Ag2GeTe3 in Cc, monoclinic, (010) facet, top layer Te, then GeTe | r2SCAN+rVV10 | surface energy γ: 0.4 J/m2
Cs2UO4 (cesium uranate) in I4/mmm, tetragonal, interstitial Cs (Cs_i) diffusion, ion charge: 1, path: the easiest | HSE06 on a learned potential's paths | migration energy barrier: 0.09 eV
Ni2CaO4 in P2/c, monoclinic, neutral O vacancy defect, site 4g at 0.3 0.18 0.59, O-rich | r2SCAN+U | net magnetic moment change Δμ: 0.0 Bohr magnetons
KF·2H2O in Pmc2_1, orthorhombic, F vacancy defect | r2SCAN+rVV10 with HSE06 band edges | charge-state transition level (+1/−1) referenced to the VBM: 5.48 eV | charge-state transition level (+1/−1) under the CBM: 1.79 eV
Ca5Ga6O14 in Cmc21, F on O's site, site 8b at 0.16 0.15 0.91 | r2SCAN with HSE06 band edges | charge-state transition level (+1/0) referenced to the VBM: 4.14 eV | charge-state transition level (+1/0) under the CBM: 0.77 eV
Hf(SeO3)2 (hafnium selenite) in P2_1/c, monoclinic, (011) facet, top layer O, then Se and O, from the bulk band edges | r²SCAN | electron affinity (EA): 3.6 eV
NbGaSr2O6 in I4/m, tetragonal, Nb vacancy defect | r2SCAN with HSE06 band edges | ZPL position for electron capture by a center of charge -1: 2.91 eV | reorganization energy for electron capture by the q = -1 defect: 2.90 eV
La(H2PO2)3·H2O in P-1, (1-10) surface, ending in H over H2O, PO, 2 H, O, PO, H, LaP and 2 O, from the bulk band edges | HSE06 | ionization energy: 7.8 eV
Ti2Ba3O7 in Fmm2, orthorhombic, (010) facet, top layer BaO, then TiO2, from the bulk band edges | HSE06 | ionization energy: 4.0 eV
BaLiAs in P-6m2, hexagonal, Li vacancy defect, in the growth that favours it most | r2SCAN+rVV10 with HSE06 band edges (remark: further charges may be stable) | defect formation energy E^f for a mid-gap Fermi level: 0.64 eV
Mo(S0.25Te0.75)2 in P6_3/mmc, hexagonal, disordered solid solution | r2SCAN+rVV10 | mean atomic volume: 24 Å^3/atom
HgZnSe (Hg content 37.1%) in F-43m, cubic, disordered solid solution | HSE06 | bandgap calculated with spin–orbit coupling (SOC): 1.19 eV | calculated band gap bowing parameter: 0.80 eV
Te2Se in P6_3mc, hexagonal, substitutional Cl impurity at the Se site, in the growth that favours it most | r2SCAN+rVV10 with HSE06 band edges | defect formation energy E^f for a mid-gap Fermi level: 0.12 eV
Mo2NCl7 in P-1, triclinic, (10-1) facet, top layer a half layer of N, then 2 Cl, 2 Cl, MoCl2, Mo, 2 Cl, Mo, MoCl2, 2 Cl, 2 Cl, 2 N, 2 Cl, 2 Cl, MoCl2 and Mo | r2SCAN+U+rVV10 | E − E_VBM of occupied surface states: 0.25 eV | tensile surface stress τ averaged over in-plane directions: 0.0 N/m
chalcopyrite silver aluminum sulfide, S self-interstitial | r2SCAN with HSE06 band edges | unpaired electron number in the q = +2 state: 0.00 | unpaired electron number in the q = +1 state: 1 | unpaired electron number in the q = 0 state: 0.00 | unpaired electron number in the q = -2 state: 0.00
PrO (praseodymium monoxide) in Fm-3m, cubic, (110) facet, top layer PrO, then PrO | r²SCAN | outward relaxation of surface Pr atoms relative to the slab center: 0.08 Å | outward relaxation of surface O atoms relative to the slab center: -0.22 Å
Ga2Ta in Cmcm, orthorhombic, (010) facet, top layer 2 Ga, then Ta and, on the other side, top layer Ta, then Ga | r²SCAN | average surface energy: 1.62 J/m2 | directionally averaged mean tensile surface stress f: -0.1 N/m
tetragonal lanthanum niobate, substitutional W impurity at the Nb site | HSE06 | charge-state transition level (+1/0) referenced to the VBM: 4.29 eV | charge-state transition level (+1/0) under the CBM: 1.49 eV
MoNbCa2O6 in C2/m, monoclinic, (11-1) facet, top layer CaO, then CaO, from the bulk band edges | HSE06 | electron affinity (EA): 1.0 eV
cassiterite (tin dioxide), complex formed by a substitutional Zn impurity at the Sn site and a substitutional In impurity at the Sn site | HSE06 (remark: the host may rearrange around In_Sn–Zn_Sn(0)) | binding energy Eb (neutral defects, > 0 is attractive): 1.35 eV
Al2Co3Mo in P4/mmm, tetragonal, (103) facet, top layer Al2Co3Mo, then Al2Co3Mo | r²SCAN | outward relaxation of surface Co atoms relative to the slab center: 0.01 Å | outward relaxation of surface Al atoms relative to the slab center: 0.07 Å | outward relaxation of surface Mo atoms relative to the slab center: -0.21 Å
Bi2MgO6 in P42/mnm, N on O's site, site 4f at 0.3 0.3 0, in equilibrium with the phases into which the crystal would decompose | r2SCAN with HSE06 band edges | defect formation energy E^f for a mid-gap Fermi level: 4.84 eV
NdP5 in P2_1/m, monoclinic, (010) facet, top layer NdP, then P, from the bulk band edges | HSE06 (remark: 4f levels left out) | electron affinity (EA): 3.9 eV
quartz (silica) in P3_221, trigonal, complex formed by a substitutional Mg impurity at the Si site and a substitutional C impurity at the O site | PBE0 (remark: the host may rearrange around Mg_Si(0)) | binding energy Eb ((C_O–Mg_Si)× formed from C_O× + Mg_Si×, > 0 is attractive): 5.00 eV